HSE06 hybrid DFT predicts that the (100) surface of Sc3GeN (P4/mbm) (12.2 Å film) has a work function of 2.6 eV.
r2SCAN meta-GGA predicts that the neutral point defect V_Zn (8-fold site) in Y₃Pt₂Zn₉ (C2/m) (28 atoms per supercell) has a density of states within about 0.4 eV of the Fermi level of 0.465 states/eV per atom.
PET-OMAD-S+D3(BJ) (machine-learned potential) predicts that NaLiAl₂Se₄ (I4̄) (remark: doubtful: it relaxed to a cell whose proportions differ from the given one's by over 8%) has a volume of 23 Å³/atom.
DFT (PBEsol) predicts that the (010) surface of LuBiO4 (C2/c) (10.9 Å film) has an ionization energy of 7.1 eV.
HSEsol predicts that GaAl₃BAs₅(010) surface (Imm2) (7.7 Å thick film) has an electron affinity of 4.3 eV.
DFT (PBEsol) predicts that silver aluminate(101̄0) surface (P6₃/mmc) (7.5 Å thick film) has a surface energy of 1.0 J/m2.
HSE06 hybrid DFT predicts that ZrInAl₂ (I4̄m2) (remark: doubtful: it includes the strain energy of another functional's geometry) has an energy of formation of -0.4 eV/atom.
HSE06 hybrid DFT gives the point defect S_Se (site 2 of 6) in MgCd₂Se₃ (Cm) (1-in-12 replacement) a calculated widest gap near the Fermi level of 2.058 eV and a calculated gap between filled and empty levels of 2.058 eV.
r2SCAN meta-GGA predicts that the neutral point defect V_Sc (site 2 of 2) in Sc₄SnC₂Se (P6̄m2) (32-atom cell, μi = μi(pure element)) has a defect formation energy of 5.9 eV.
r2SCAN meta-GGA predicts that vacancy-ordered double perovskite cesium hexabromostannate(111) surface (6.2 Å thick film) has an electron affinity of 4.3 eV.
r2SCAN+D3(BJ) gives a neutral Te-on-S antisite (site 2 of 4) in Mo4S4SeTe3 (Cm) (24-atom cell, from the pure elements) a defect formation energy of 1.1 eV.
HSE06 hybrid DFT predicts that Y substituting for Ca in Ca2Pt3InAl4 (P-4m2) (12.5% Y) has a density of states within about 0.4 eV of the Fermi level of 0.394 states/eV per atom.